NaAlGeO4 (I-4) was studied in r²SCAN, where its ΔE_f equals -2.42 eV per atom. Within r²SCAN, AuReP₄ (No. 12) (NSP calculation) is found to have a ΔE_f of -0.23 eV per atom. Within HSE06, K2TiSi3O9 (P63/m) is found to have a ΔE_f of -2.84 eV per atom. Experimentally, it has a formation enthalpy of -4395.1 kJ/mol (wadeite, 298 K, drop-solution calorimetry). Within r2SCAN+U, Cr₂Li₇O₆F₃ (No. 2) is found to have a ΔE_f of -2.55 eV per atom. Within r2SCAN+rVV10, cotunnite-type barium fluoride is found to have a ΔE_f of -4.22 eV per atom. When BaF2 (Fm-3m) is measured, the formation enthalpy is -1200 kJ/mol, or -4.146 eV/atom (298 K). Cd₂Ba (No. 227) was studied in r2SCAN+rVV10, where its ΔE_f equals -0.32 eV per atom. BiPbPd (No. 198) was studied in r2SCAN+rVV10, where its ΔE_f equals -0.15 eV per atom. Within r²SCAN, Sn₃HfBa₄O₁₂ (No. 229) is found to have a ΔE_f of -2.77 eV per atom. Within HSE06, HfCdBi₂O₆ (No. 146) is found to have a ΔE_f of -1.82 eV per atom. Be₄N₂S (No. 227) was studied in r²SCAN, where its ΔE_f equals -1.15 eV per atom. Na3AlF6 (Ia-3d) (no spin) was studied in r2SCAN+rVV10, where its ΔE_f equals -3.33 eV per atom. Experimentally, Na3AlF6 (cryolite, P21/c) has a formation enthalpy of -3318 kJ/mol (298 K). Within HSE06, BiB₂O₄F (No. 8) is found to have a ΔE_f of -2.23 eV per atom.